First-principles data

BAl₄Sb₅ (space group I4̄) by HSEsol -> computed direct band gap 2.068 eV
ordered Ga₀.₇₅Al₀.₂₅Sb (space group Pmm2) by SCAN0 -> computed direct band gap 1.569 eV
GaAlB₂P₄ (space group Amm2), in the GaAlB₂As₄ lattice by PBEsol -> computed direct band gap 0.889 eV
LaYO₄ (space group P1), +4.5% (010) biaxial strain by r²SCAN+rVV10 -> computed direct band gap 3.178 eV